First-principles data

α-AlF3(01-12) at its fivefold site, reaction Al* + F* + H(Me2amd)(g) → Al(Me2amd)* + HF(g) (Me2amd = N,N'-dimethylacetamidinate) at a top Al atom (originally bonded to 5 F), 1.92 nm² cell / HSE06-D3(BJ)//r2SCAN+rVV10 (remark: not checked against measurements) / energy change on ligand uptake: -0.95 eV
fluorinated α-Al2O3(0001), θ(F) = 15.3 nm⁻², reaction Al* + F* + CH3OH(g) → Al(OCH3)* + HF(g) at a top Al atom (originally bonded to 3 O and 3 F), 1.37 nm² cell / r2SCAN+rVV10 (remark: not checked against measurements) / energy change on ligand uptake: 0.16 eV
fluorinated m-HfO2(-111) with 18.3 F/nm², reaction Hf* + F* + Hdmae(g) → Hf(dmae)* + HF(g) (dmae = 2-dimethylaminoethoxide) at a top Hf atom (originally bonded to already come out onto the surface, 6.3 Å from its site, and has 6 F), in a rebuilt form of the surface, 1.31 nm² cell / HSE06-D3(BJ)//r2SCAN+rVV10 (remark: not checked against measurements; the surface has many rebuilt forms, and lower ones may exist; the surface is metastable, as it has a lower form) / energy change on ligand uptake: -0.71 eV
pristine wurtzite ZnO(10-10), reaction Zn(HCOO)* + HCOOH(g) → Zn(HCOO)2* + H* (on O) at a top Zn atom (originally bonded to 3 O), 1.34 nm² cell / ωB97M-V//r2SCAN+rVV10 (remark: not checked against measurements; a state may be metastable) / energy change on ligand uptake: -1.74 eV